1. isolated neutral Hf–Tl atom pair, lowest potential curve found, separated-atom asymptote set to zero: scalar-relativistic Hartree-Fock (remark: not checked against measurements) interaction potential at an internuclear distance of 1 Å 328.9 eV, interaction potential at an internuclear distance of 1.1 Å 210.4 eV
2. Ru in P6_3/mmc, periodically ordered alloy containing 1 Cd_Ru per 16 Ru lattice sites, electrically neutral P-6m2 cell of Ru15Cd, tensile test along [0001], fully relaxed apart from the imposed strain: DFT (PBEsol) σ_true at 1% tensile strain 4.86 GPa, σ_true at 2.5% tensile strain 11.6 GPa, σ_true at 5% tensile strain 21.1 GPa, σ_true at 7.5% tensile strain 27.9 GPa, σ_true at 10% tensile strain 31.3 GPa, σ_true at 12.5% tensile strain 32.5 GPa
3. hydrogen-terminated germanium (111) with one Ge-H bond per top-layer atom, etch step (*Ge)SiH2Cl + HF(g) + H2O(g) → *GeH + H2O(g) + SiH2ClF(g) (HF breaking the last Si-Ge back bond, with H2O as the proton's relay), supercell cross-section 1.25 nm²: RPBE//r²SCAN+rVV10 (remark: r2SCAN+rVV10 missed its lab check on barriers) E_act (adsorbed reactants → TS) 0.98 eV, ΔE_TS vs. isolated reactants 0.71 eV, E_a,rev (from adsorbed products) 1.62 eV
4. MoC in P-6m2, Cd migration by the vacancy mechanism, on Mo's site, paired with a vacancy of Mo: optB86b-vdW on r²SCAN geometries (remark: the same calculation in r2SCAN missed its lab check) activation energy for diffusion with a frozen-in vacancy concentration 2.77 eV
5. TiSi2 in Cmcm, freestanding 1.14 nm (110) film, atomic layers: 20, termination: Si on both faces, as-cut spacing to next Si layer: 0.40 Å, temperature: 300 K, transport direction: [1-10]: RPBE on rescaled r²SCAN geometries (remark: not checked against measurements) conductance per unit width in the ballistic limit 3.66 G₀/nm, Sharvin conductance per unit cross section G_Sh/A 0.247 ×10¹⁵ S/m², ratio of ballistic conductance per cross-sectional area to that of the bulk 1.04, conductivity relative to bulk at the same constant relaxation time 0.671
6. carbon at an interstitial site near the interface of nitrided SiO2 with the polar basal faces of 4H-SiC, 0.6 Å into the amorphous SiO2 from interface 2, the C face, (000-1), of 4H-SiC against nitrided SiO2, bonded to 1 C + 3 Si at charge +2, bonded to 1 C + 2 Si at charge -4: hybrid DFT (HSE06) (remark: one site in one model; the defect moves or rebonds away from this site; this method missed its lab check) isotropic part of the C-13 hyperfine tensor on the atom with the most spin, charge state -1 93.3 MHz
7. amorphous Ga-Zn oxide (Ga:Zn = 1:1), O atom (bonded to 1 Ga and 2 Zn at 1.81 to 2.05 Å), defect-free, quenched sample 3: r²SCAN with semicore states (remark: such values missed their lab check; a learned potential made the glass) C_Q (e²qQ/h) of ¹⁷O 3.62 MHz
8. clean Ir(111), band of the antisymmetric deformation of CH3 bonded to Al and Ir (the higher in wavenumber of 2 such; one mode per cell) at the reacting site before the step Cl* + AlMe2* → AlMe2Cl (earlier: AlMe2Cl monomer dissociates at its bond to Cl), supercell cross-section 1.0 nm²: DFT (PBEsol) (remark: such values missed their lab check in r2SCAN+rVV10) wave number (harmonic) 1393 cm⁻¹
9. In-Ga-Zn oxide (amorphous, 1:3:6 metal atomic ratio), H atom (of a hydroxyl; nearest O at 0.993 and 1.77 Å; its O has Zn at 1.97 Å (which has 4 O), Zn at 2.07 Å (4 O), In at 2.34 Å (6 O)) at interstitial H (charge +1; as a hydroxyl; nearest metals Zn at 2.3 Å, Zn at 2.4 Å, Zn at 2.5 Å, Zn at 2.6 Å and In at 2.8 Å): DFT (r2SCAN) (remark: such values missed their lab check, which had only other elements; a learned potential made the glass; includes a lasting rearrangement of the glass) C_Q (e²qQ/h) of ²H 0.210 MHz, electric-field-gradient (EFG) asymmetry η 0.02
10. Ni(tmeda)Cl2 + NH2 → Ni(CH3N(CH2)CH2CH2N(CH3)CH3)Cl2 + NH3 (gas-phase abstraction), tmeda: tetramethylethylenediamine: ωB97M-V//ωB97X-D3(BJ) (remark: this method missed its lab check on transition metals' reaction enthalpies; spin-contaminated) enthalpy of reaction at 298 K -91.8 kJ/mol, ΔG of reaction at 100 °C and 1 bar -91.1 kJ/mol, ΔG of reaction at 200 °C and 1 bar -90.8 kJ/mol, ΔG of reaction at 300 °C and 1 bar -90.4 kJ/mol, ΔG of reaction at 400 °C and 1 bar -89.9 kJ/mol
11. Al(N(CH3)2)3 adsorbed on Al-terminated NiAl(100): r²SCAN+rVV10//rev-vdW-DF2 (remark: the same calculation in rev-vdW-DF2 missed its lab check on binding energies) Gibbs free energy change on adsorption (harmonic) at 200 °C and 10 Pa -2.12 eV, Gibbs free energy change on adsorption (harmonic) at 300 °C and 10 Pa -1.82 eV, Gibbs free energy change on adsorption (harmonic) at 400 °C and 10 Pa -1.51 eV
12. o-HfO2 in Pca2_1, titanium on the hafnium site next to the oxygen vacancy (TiHf–VO), charge -1, spin 1/2, on the O site with 4 Hf at a mean 2.18 Å, about C1 symmetry, nucleus: Hf with 6 O at 2.04 to 2.21 Å, 3.35 Å from the atom with the most spin: PBEsol on HSE06 geometries (remark: the electron may be partly the host's own) integrated spin magnetization in the atom's Voronoi volume 0.035 electrons